Simulation summary

TASK predicts that a W vacancy near the interface of amorphous HfO2 on monolayer WS2 (3.1 Å into monolayer WS2 from interface 2, site bonded to 6 S) (remark: one site in one model; one charge is only metastable; the carrier is trapped on other atoms nearby; the same calculation in HSE06 missed its lab check) has a defect level (-2/-3) above the valence band edge of monolayer WS2 of 1.89 eV.